Computed values

DFT-PBEsol gives HfTiO₄ (hafnium titanate) (C2/m, no. 12) (uniaxial [010] strain of +3%) (remark: doubtful) a reciprocal of the direction-averaged inverse hole effective mass of 1.838 m_e and a ΔE vs. the undeformed cell of 8.647 meV atom⁻¹.

GLLB-SC predicts that SnSiC₂ (P3m1, no. 156) has a reciprocal of the direction-averaged inverse hole effective mass of 0.447 m_e.

DFT-PBE gives ScAlO₃ (scandium aluminate) (R32, no. 155) (remark: doubtful) a reciprocal of the direction-averaged inverse hole effective mass of 1.753 m_e.

DFT-PBE predicts that Pb₂Bi₂O₅ (P2₁/c, no. 14) has a reciprocal of the direction-averaged inverse hole effective mass of 1.192 m_e.